Calculated properties

crystal	space group	theory	remark	result
CdZn3S4	P-43m	r2SCAN	signs depend on the cell's orientation	d14 coefficient 4.6 pC/N
CuMnInTe3	Cm	r²SCAN+rVV10 and PBEsol+U	signs depend on the cell's orientation	d11 coefficient -0.3 pC/N; d12 coefficient -0.3 pC/N; d13 coefficient 0.1 pC/N; d15 coefficient 2.1 pC/N; d24 coefficient 0.2 pC/N; d26 coefficient -1.6 pC/N
ordered CuIn0.5Ga0.5S2	#82	r2SCAN	signs depend on the cell's orientation	d14 coefficient -4.0 pC/N; d15 coefficient -0.1 pC/N; d31 coefficient -0.6 pC/N; d36 coefficient -4.9 pC/N
Zr2Pt2GaBi	I-42d	r2SCAN	signs depend on the cell's orientation	d14 coefficient -1.3 pC/N; d36 coefficient -0.2 pC/N
ScMnF7	#4	r²SCAN+U and HSE06	signs depend on the cell's orientation	d34 coefficient -0.9 pC/N; d36 coefficient -1.8 pC/N
TeS2	#5	r²SCAN+rVV10 and r²SCAN	signs depend on the cell's orientation	d34 coefficient -19.9 pC/N; d36 coefficient -15.1 pC/N
BaCu2SiSeS3	P1	r2SCAN	signs depend on the cell's orientation	d11 coefficient 3.4 pC/N; d12 coefficient -0.5 pC/N; d13 coefficient -0.6 pC/N; d14 coefficient 1.5 pC/N; d15 coefficient 22.1 pC/N; d16 coefficient -6.3 pC/N
Ga2ZnTe2Se2	#5	r²SCAN+rVV10 and r²SCAN	signs depend on the cell's orientation	d34 coefficient -0.1 pC/N; d36 coefficient 1.0 pC/N
ZnCu2SiTe2S2	#5	r2SCAN	signs depend on the cell's orientation	d34 coefficient 0.0 pC/N; d36 coefficient 0.0 pC/N
chalcopyrite CdGeP2	#122	r2SCAN	signs depend on the cell's orientation	d14 coefficient 2.4 pC/N; d36 coefficient -1.2 pC/N
VSrTeO6	#149	r²SCAN and HSE06	signs depend on the cell's orientation	d14 coefficient 4.2 pC/N; d22 coefficient 2.4 pC/N
AgScV2O7	C2	r2SCAN	signs depend on the cell's orientation	d14 coefficient -9.6 pC/N; d16 coefficient 14.5 pC/N; d21 coefficient 2.9 pC/N; d22 coefficient -6.4 pC/N; d23 coefficient 2.3 pC/N; d25 coefficient 2.2 pC/N
WInMg2O6	#1	r²SCAN+U and HSE06	signs depend on the cell's orientation	d21 coefficient -2.8 pC/N; d22 coefficient 2.2 pC/N; d23 coefficient -0.2 pC/N; d24 coefficient 4.3 pC/N; d25 coefficient -2.7 pC/N; d26 coefficient 4.6 pC/N
Li10B14O25Cl2	#196	r2SCAN	signs depend on the cell's orientation	d14 coefficient 1.3 pC/N
BeZnSi2As4	I-4	r2SCAN	signs depend on the cell's orientation	d14 coefficient 1.9 pC/N; d15 coefficient 0.1 pC/N; d31 coefficient 0.2 pC/N; d36 coefficient 2.2 pC/N
SnRh2MgO6	#146	r2SCAN	signs depend on the cell's orientation	d11 coefficient -0.2 pC/N; d14 coefficient -0.2 pC/N; d15 coefficient -2.7 pC/N; d22 coefficient -1.3 pC/N; d31 coefficient -1.8 pC/N; d33 coefficient 3.7 pC/N